LDA run on Co at the (10-11)[1-210] symmetric tilt grain boundary in hcp Ru, substituted for Ru, areal solute concentration 7.6 atoms/nm² (remark: the functionals differ on the solute's moment) finished: Co dopant magnetic moment = 0.00 μB
LDA run on Co at the symmetric Σ11 (113)[1-10] tilt GB in face-centered cubic Rh, substituted for Rh, areal solute concentration 1.19 atoms/nm² finished: Co dopant magnetic moment = 1.57 μB